## Mg3Zn3Se4Te2 in P3m1
AM05 results
mean electron effective mass: 0.15 m_e

## CsMg2Cd2As3 in P-4m2
WC results
hole mass (harmonic mean over directions): 0.239 m_e

## VRhCoPt in #47
r2SCAN results
remark: doubtful
density of states within about 0.2 eV of the Fermi level: 0.627 states/eV per atom
mean Fermi velocity: 3.461 10⁵ m/s
spin polarisation near the Fermi level: -82.31 %
largest spin moment on one atom: 1.717 μB

## FePSe in P21/c, +0.75% uniaxial strain along [001]
PBEsol results
remark: doubtful: the gap is so narrow that the bands may be inverted
hole mass (harmonic mean over directions): 0.930 m_e

## Ba2MnMoO6 in Fm-3m, at 10 GPa
r2SCAN results
remark: doubtful
net magnetic moment: 0.19 μB/atom

## CuInBr4 in #12, -2.4% biaxial strain parallel to (100)
PET-MAD-S 1.6+D3(BJ) (machine-learned potential) results
energy relative to the unstrained cell: 7.338 meV/atom
mean in-plane stress, positive in tension: -1.922 GPa

## C16H22Br6F2N2Pb in P-1
r2SCAN+rVV10 results
calculated smallest direct gap: 1.293 eV

## Ag2SnSSe2 in Cmc21, +1.12% shear strain between [010] and [100]
B3PW91 results
calculated band gap: 1.25 eV

## Pd7Pb in #225, under 8 GPa
EAM (force field) results
volume: 15.6 Å³/atom

## CaIn2SiO6 in #9
SevenNet-l3i5 (machine-learned potential) results
volume: 13.6 Å³/atom

## SrSb4O6Br2 in I4/mmm
rVV10 results
elastic constant C44: 7.08 GPa
Poisson's ratio (Hill average): 0.315

## Nb5CrMn6 in #71
MACE-MPA-0 (machine-learned potential) results
shear modulus (Hill average): 70.46 GPa
Young's modulus (Hill average): 190.1 GPa
Poisson's ratio (Hill average): 0.349
longitudinal speed of sound in a polycrystal: 6.038 km/s
transverse speed of sound in a polycrystal: 2.909 km/s
elastic Debye temperature: 403.4 K

## V3Si2C2N3 in #160
r2SCAN results
remark: doubtful: the average over energy may be far from the value at the Fermi level itself, and can even change the other way
density of states within about 0.2 eV of the Fermi level: 0.373 states/eV per atom

## In2Ga4AlP7 in #160
GFN1-xTB (tight binding) results
volume: 23.1 Å³/atom

## Cr3NiAl4 in #123
PET-OMat-S (machine-learned potential) results
bulk modulus: 121 GPa

## bcc Ar in Im-3m
revPBE0 results
calculated band gap: 11.21 eV
experimental value: Ar (solid): band gap 14.2 eV (between occupied and unoccupied single-particle bands)

## WMnFeGa in #93
r2SCAN results
calculated band gap: 0.00 eV

## Ag2Li2RhO4 in #12
PBEsol results
density: 6.488 g/cm³
mean distance to the nearest neighbour: 2.001 Å
lattice constant a: 11.55 Å
lattice constant b: 3.070 Å
lattice constant c: 6.926 Å
β of the conventional cell: 124.3 °

## CsIrS2 in #194
PBEsol results
bulk modulus: 78 GPa

## Ba2TiSTe2Se in #71
MS2 results
calculated band gap: 0.00 eV

## ScIrFeB2 in I-4m2
r2SCAN results
volume: 11.5 Å³/atom

## La3RuSn in #221, under 2 GPa
optPBE-vdW results
calculated band gap: 0.00 eV

## NbCrN in #129
AM05 results
density of states within about 0.2 eV of the Fermi level: 0.385 states/eV per atom

## LaAlTiO5 in #15
B3PW91 results
calculated smallest direct gap: 5.634 eV